First-principles data

## W4V in No. 166
PBEsol+DMFT results
highest long-lived on-site d-electron moment in the paramagnetic (PM) phase: 0.068 μB
largest instantaneous d-shell magnetic moment: 1.788 μB
quasiparticle mass renormalization: 1.066

## MoNbSe3Te in No. 156
PBEsol+DMFT results
highest long-lived on-site d-electron moment in the paramagnetic (PM) phase: 0.290 μB
largest instantaneous d-shell magnetic moment: 1.778 μB
quasiparticle mass renormalization: 1.158

## CdMn3N in No. 221, using the Mn3ZnN cell parameters
PBEsol+DMFT results
highest long-lived on-site d-electron moment in the paramagnetic (PM) phase: 2.972 μB
largest instantaneous d-shell magnetic moment: 3.268 μB

## L10 MnPt
PBEsol+DMFT results
highest long-lived on-site d-electron moment in the paramagnetic (PM) phase: 3.937 μB
largest instantaneous d-shell magnetic moment: 4.040 μB